First-principles data

HfZrO4 in Pc, Al on Hf's site next to W on Hf's site, polar orthorhombic phase, Hf and Zr in alternate (001) planes, charge -1, spin 1, about C1 symmetry, nucleus: W with 7 O at 1.98 to 2.31 Å, part of the defect and with the most spin by DD-PBE0 on HSE06 geometries (remark: transition-metal guests' couplings missed their lab check; the orbital term is left out, and may be large; the isotropic part lacks core polarization) => axial ¹⁸³W hyperfine coupling b (A∥ = a + 2b) 10.0 MHz
β-SiC, Ru dopant on a Si site, net spin moment: 1 μB for charge +1, 0 μB for charge 0 by HISS => mass-weighted displacement ΔQ between the charge states (+1/0) 0.49 amu^½ Å, largest displacement of an atom between the charge states (+1/0) 0.03 Å
reaction 3 HfI4(g) + 4 (CH3)2NNH2(g) → Hf3N4(s) + 4 CH3NCH2(g) + 12 HI(g) by RPBE//rev-vdW-DF2 (remark: this method missed its lab check, putting depositions too far uphill) => electronic reaction energy 6.60 eV, reaction free energy with each gas at 1 bar (200 °C) -1.00 eV, reaction free energy with each gas at 1 bar (300 °C) -2.18 eV, reaction free energy with each gas at 1 bar (400 °C) -3.37 eV
monoclinic HfO2(-111) hydroxylated to 2.3 bridged and 2.3 terminal OH groups/nm², surface Hf atom (bonded to 6 O, and to O of the adsorbate; 1.6 Å below the adsorbate-free surface's top heavy atom) beside the adsorbed product of the step O-Zr(C5H5)(NMe2)2* + H2O → O-Zr(C5H5)(NMe2)(OH)* + HNMe2 (earlier: ZrCp(NMe2)3 binds at O-H and loses NMe2 as HNMe2), surface concentration Γ = 0.76 nm⁻² by r2SCAN ΔSCF on r2SCAN+rVV10 geometries (remark: its lab check passed, but had no case like this; the product may have lower forms; less sure for a transition metal in a compound) => core-level Hf 4f7/2 binding-energy shift (relative to the substrate's own line) 0.16 eV, initial-state part of the Hf 4f7/2 shift (relative to the substrate's own line) 0.04 eV, final-state (screening) part of the Hf 4f7/2 shift (relative to the substrate's own line) 0.12 eV
hexagonal La2O3, O vacancy next to an Al dopant on a La site, charge -2, spin 1, on the O site with 4 La at a mean 2.39 Å, about C1 symmetry, nucleus: La with 6 O at 2.38 to 2.84 Å, with the most spin by r2SCAN on HSE06 geometries (remark: the ground state is unsure; probably depends on the cell's size) => net spin on the atom (in its Voronoi cell) 0.182 electrons
amorphous InZnO_x (In/Zn = 1/1), O atom (bonded to 3 In and 1 Zn; 3.73 Å from the defect) at interstitial H (charge -1; as a hydroxyl; nearest metals In at 2.5 Å, In at 2.7 Å, In at 2.8 Å, In at 2.8 Å and In at 3.1 Å) by r2SCAN (remark: not checked against measurements; a learned potential made the glass; it may ionize in a larger cell; metals trap two of the electrons, and in HSE06 such forms are almost never as stable as charge +1; without the cell's charged background, about 0.2 eV higher per unit of positive charge; with the core hole its sign may differ) => initial-state O 1s binding-energy shift (relative to its element's mean in the defect-free film) 0.07 eV, initial-state O 1s binding-energy shift (relative to the same atom without the defect) 0.00 eV
VN in Fm-3m, in shear on (111) along [11-2], other stresses relaxed by r2SCAN (remark: in r2SCAN the structure is unstable, or nearly so, even before it's strained) => strain energy (at 42% shear strain) 587.5 meV/atom, strain energy (at 45.5% shear strain) 676.2 meV/atom, strain energy (at 49% shear strain) 769.5 meV/atom, strain energy (at 52.5% shear strain) 864.2 meV/atom, strain energy (at 56% shear strain) 962.3 meV/atom, strain energy (at 59.5% shear strain) 1062.2 meV/atom
Nb at the Σ3 (112)[1-10] symmetric tilt grain boundary in fcc Cu, substituting on the most open Cu site, one solute atom per 0.63 nm² by r2SCAN (remark: this method missed its lab check) => segregation energy from a substitutional site in bulk Cu (negative if bound) -0.31 eV